Crystal	Case	Theory	Remark	Log10 of the net rate per site in s⁻¹, ignoring competing reactions (150 °C)	Log10 of the net rate per site in s⁻¹, ignoring competing reactions (250 °C)	Log10 of the net rate per site in s⁻¹, ignoring competing reactions (350 °C)
amorphous HfO2 film surface with an areal OH density of 6.7/nm²	reaction [C8H17S]* + Hf(NMe2)4 → NMe2* + [C8H17S]Hf(NMe2)3 (Hf(NMe2)4 = tetrakis(dimethylamido)hafnium) at a full inhibitor layer of 1-octanethiol (bound by OctSH + OH* → C8H17S* + H2O; 4.2 per nm²), less one molecule per cell,, 1.19 nm² slab cell, gas phase at 10 Pa	transition-state theory on rev-vdW-DF2//r2SCAN+rVV10	not checked against measurements; from a constrained structure, not a true saddle; one patch of a glass that a learned potential made; the products lie above the transition state; the separated products may be too high; with estimated vibrations	-12.5	-11.6	-10.9